Computed values

When LiSiB6 (Cmce) is calculated with r²SCAN+rVV10, the modulus of rigidity (G) is 150 GPa and the Young's modulus is 348 GPa.